Computed values

OH-terminated amorphous SiO2 (4.1 OH nm⁻²), reaction O-H* + Hf(NMe2)4 → O-Hf(NMe2)3* + HNMe2 (Hf(NMe2)4 = tetrakis(dimethylamido)hafnium) at a full inhibitor layer of trimethoxy(phenyl)silane (bound by SiPh(OMe)3 + H* → SiC8H11O2* + CH4O; 2.1 per nm²), less one molecule per cell,, 1.45 nm² surface unit cell by ωB97M-V//r2SCAN+rVV10 (remark: not checked against measurements; a higher saddle may lie on the way; an unconfirmed saddle; one patch of a glass that a learned potential made; the reference layer relaxed to a lower form; the slab has a lower form) => ΔE‡ relative to the separated reactants -0.99 eV, barrier height measured from the adsorbed state 0.13 eV
clean (110) surface of tungsten, reaction HfCp(NMe2)3 → Hf(C5H5)(NMe2)2* + NMe2* (HfCp(NMe2)3 = (cyclopentadienyl)tris(dimethylamido)hafnium) at a full inhibitor layer of methanesulfonic acid (bound by MeSO3H → CH3SO3* + ½ H2; 6.1 per nm²), less one molecule per cell,, 1.48 nm² surface unit cell by optB88-vdW//r2SCAN+rVV10 (remark: not checked against measurements; a lower path may exist; from a constrained structure, not a true saddle; the inhibitors move aside, over an unknown barrier) => ΔE‡ relative to the separated reactants 5.16 eV, barrier height measured from the adsorbed state 6.19 eV, TS energy on the inhibited surface relative to that on the uninhibited surface, each at its best site 7.39 eV
OH-terminated amorphous Al2O3 (7.2 OH nm⁻²), reaction O-[C4H12NSi]* + HfCl4 → O-HfCl3* + [C4H12NSi]Cl at a full inhibitor layer of bis(dimethylamino)dimethylsilane (bound by SiMe2(NMe2)2 + H* → SiC4H12N* + C2H7N; 1.8 per nm²), 1.11 nm² surface unit cell by rev-vdW-DF2//r2SCAN+rVV10 (remark: not checked against measurements; an unconfirmed saddle; one patch of a glass that a learned potential made; the slab has a lower form) => ΔE‡ relative to the separated reactants 0.88 eV, barrier height measured from the adsorbed state 1.88 eV
amorphous TiO2, reaction Ti-O + HF → Ti-F + H-O of one molecule with one Ti-O bond, at one 1.79 Å bond picked for a low product, with the attacked Ti bonded to 5 O, and the leaving O to 2 Ti at an angle of 138° to the bond by rev-vdW-DF2 on r2SCAN+rVV10 geometries (remark: barely checked against measurements; a learned potential made the glass; other bonds change too; probably about 0.2 eV too low, to judge by coupled cluster on molecules; the search is unsure in glasses with a metal; the attacked bond doesn't fully break) => barrier height ΔE‡ relative to the infinitely separated molecule and glass 0.40 eV, transition-state energy above the molecule's lowest state beside the bond 0.61 eV
β-Si3N4(0001) surface with OH and NH densities of 6.0 and 6.0 nm⁻², respectively, reaction O-H* + HfCl4 → O-HfCl3* + HCl at a full inhibitor layer of bis(dimethylamino)dimethylsilane (bound by SiMe2(NMe2)2 + H* → SiC4H12N* + C2H7N; 2.0 per nm²), less one molecule per cell,, 1.50 nm² surface unit cell by ωB97M-V//r2SCAN+rVV10 (remark: not checked against measurements; from a constrained structure, not a true saddle; the slab has a lower form) => ΔE‡ relative to the separated reactants -0.25 eV, barrier height measured from the adsorbed state 1.51 eV, TS energy on the inhibited surface relative to that on the uninhibited surface, each at its best site -0.24 eV
bare Mo(110), reaction [C5H4N]* + Mo(PhEt)2 → [C5H4N]Mo(PhEt)* + PhEt (Mo(PhEt)2 = bis(ethylbenzene)molybdenum) at a full inhibitor layer of pyridine (bound by pyridine → C5H4N* + ½ H2; 4.6 per nm²), 1.54 nm² cell by rev-vdW-DF2//r2SCAN+rVV10 (remark: not checked against measurements; a structure isn't fully relaxed; from a constrained structure, not a true saddle) => ΔE‡ relative to the separated reactants 2.51 eV, barrier height measured from the adsorbed state 3.18 eV
hydroxylated monoclinic ZrO2(-111), with 4.5 bridging OH per nm², reaction [C4H9S]* + Ru(tmm)(CO)3 → [C4H9S]Ru(tmm)(CO)2* + CO (Ru(tmm)(CO)3 = tricarbonyl(trimethylenemethane)ruthenium) at a full inhibitor layer of butanethiol (bound by BuSH + OH* → C4H9S* + H2O; 3.0 per nm²), less one molecule per cell,, 1.33 nm² cell by rev-vdW-DF2//r2SCAN+rVV10 (remark: not checked against measurements; an unconfirmed saddle) => ΔE‡ relative to the separated reactants 0.82 eV, barrier height measured from the adsorbed state 1.64 eV
bare Ru(0001), reaction [C2H5O]* + Hf(NEtMe)4 → NEtMe* + [C2H5O]Hf(NEtMe)3 (Hf(NEtMe)4 = tetrakis(ethylmethylamido)hafnium) at a full inhibitor layer of ethanol (bound by EtOH → C2H5O* + ½ H2; 5.7 per nm²), 1.57 nm² cell by rev-vdW-DF2//r2SCAN+rVV10 (remark: not checked against measurements; an unconfirmed saddle) => ΔE‡ relative to the separated reactants 1.84 eV, barrier height measured from the adsorbed state 2.45 eV
low-k organosilicate glass (SiCOH) with a 2:3 CH3:Si ratio (Si27C18O45H54 supercell), reaction Si-CH3 + NH3 → Si-NH2 + CH4 of one molecule with one Si-CH3 bond, lowest identified by screening such bonds by r2SCAN+rVV10 (remark: barely checked against measurements; the glass is a bond-switching model; probably about 0.2 eV too low, to judge by coupled cluster on molecules) => barrier height ΔE‡ relative to the infinitely separated molecule and glass 1.76 eV
OH-terminated amorphous HfO2 (6.7 OH nm⁻²), reaction HfCl4 → HfCl3* + Cl* at a full inhibitor layer of butylphosphonic acid (bound by BuPO3H2 + OH* → PC4H10O3* + H2O; 3.3 per nm²), less one molecule per cell,, 1.19 nm² surface unit cell by HSE06-D3(BJ)//r2SCAN+rVV10 (remark: not checked against measurements; an unconfirmed saddle; one patch of a glass that a learned potential made) => ΔE‡ relative to the separated reactants -1.91 eV, barrier height measured from the adsorbed state 0.05 eV, TS energy on the inhibited surface relative to that on the uninhibited surface, each at its best site 0.46 eV
clean (111) surface of copper, reaction MoCl5 → MoCl4* + Cl* at a full inhibitor layer of acetylacetone (enol) (bound by Hacac → C5H7O2* + ½ H2; 2.7 per nm²), less one molecule per cell,, 1.48 nm² surface unit cell by optB88-vdW//r2SCAN+rVV10 (remark: not checked against measurements; an unconfirmed saddle) => ΔE‡ relative to the separated reactants -2.88 eV, barrier height measured from the adsorbed state 0.32 eV, TS energy on the inhibited surface relative to that on the uninhibited surface, each at its best site -0.44 eV
clean (100) surface of TiN, reaction RuO4 → RuO3* + O* at a full inhibitor layer of 1,2,4-triazole (bound by triazole → C2H2N3* + ½ H2; 5.6 per nm²), 1.78 nm² surface unit cell by rev-vdW-DF2//r2SCAN+rVV10 (remark: not checked against measurements; from a constrained structure, not a true saddle; the top may be a constrained point on the way into the layer) => ΔE‡ relative to the separated reactants 1.27 eV, TS energy on the inhibited surface relative to that on the uninhibited surface, each at its best site 6.89 eV
clean β-Ga2O3(010), ligand transfer O* + NbF5 → O-NbF4* + F*, which hands F to a top Ga atom (originally bonded to 3 O), surface unit cell of 1.37 nm² by RPBE//r2SCAN+rVV10 (remark: not checked against measurements; a higher saddle may lie on the way; the saddle may be that of another motion; the surface is metastable, as it has a lower form) => saddle-point energy relative to the separated reactants -1.47 eV, barrier height for the reverse reaction 1.23 eV